DFT results

Formula; System; Functional; Remark; Result
monoclinic P21/c Hf₀.₅Zr₀.₅O₂ with 12.5% cation-site Ga doping and 3.12% of O sites vacant for charge compensation; clamped to the polar phase's (111) plane at 0% biaxial strain, in its own lowest orientation, one quasi-random Hf14Zr14Ga4O62 cell; r2SCAN+rVV10; the monoclinic phase is strongly distorted; "mean net Bader charge of Ga 2.00 e; mean net Bader charge of Hf 2.72 e; mean net Bader charge of Zr 2.68 e; mean net Bader charge of O -1.35 e"
Ir (fcc) sigma-3 (111)[11̄0] symmetric tilt grain boundary containing Cl; one solute atom per 0.77 nm²; r²SCAN; only its sign was checked against measurements; "solute-induced change in the work of separation per solute atom in the Rice-Wang model, lowest-energy site on either fracture surface (negative = embrittling) -6.08 eV; work of separation with solute minus that without, per area (solute at the most stable site of either fracture surface) -1.27 J/m²"
gaseous NHCHCHNH; 10 Pa in 100 Pa of N2; unimolecular rate theory on CCSD(T)//PBE0-D3(BJ); "the same calculation in ωB97M-V missed its lab check on main-group rates; faster routes may be missing"; "log10(k_max / s⁻¹) for total one-step unimolecular decomposition at 100 °C, with k_max an upper bound -36.3; log10(k_max / s⁻¹) for total one-step unimolecular decomposition at 200 °C, with k_max an upper bound -25.0; log10(k_max / s⁻¹) for total one-step unimolecular decomposition at 300 °C, with k_max an upper bound -17.6; log10(k_max / s⁻¹) for total one-step unimolecular decomposition at 400 °C, with k_max an upper bound -12.5"
non-crystalline In–Ga–Zn oxide with [In]:[Ga]:[Zn] = 2:1:1; "O atom (bonded to 2 In and 1 Ga; 2.99 Å from the defect) at an O vacancy (charge +2; the missing O was bonded to 1 In, 1 Ga and 2 Zn; nearest metals Zn at 1.9 Å, In at 2.4 Å, Zn at 2.8 Å, Ga at 2.8 Å and Ga at 3.6 Å)"; LAK on r2SCAN geometries; "such values missed their lab check; a learned potential made the glass; includes a lasting rearrangement of the glass"; ¹⁷O QCC (C_Q) 4.03 MHz